| Formula | Symmetry | System | Method | Remark | Result |
|---|---|---|---|---|---|
| Pd2Cu3In3 | P-62m | - | SCAN | doubtful: it includes the strain energy of another functional's geometry | formation energy -0.18 eV per atom |
| Rh5GaP | P4/mmm | - | r2SCAN | - | density of states within about 0.2 eV of the Fermi level 0.683 states/eV per atom; shear modulus (Hill average) 87.65 GPa; Young's modulus (Hill average) 234.1 GPa; elastic constant C11 325.5 GPa; elastic constant C12 187.6 GPa; elastic constant C13 195.0 GPa |
| AuAgBr5 | C2/m | +0.8% biaxial strain in the (100) plane | r2SCAN+D3(BJ) | - | density of states within about 0.2 eV of the Fermi level 0.337 states/eV per atom; energy relative to the unstrained cell 0.732 meV/atom; mean in-plane stress, positive in tension 0.439 GPa |
| Hf2Pd3Au4 | C2/m | - | PBEsol | - | volume 16.5 Å³ per atom |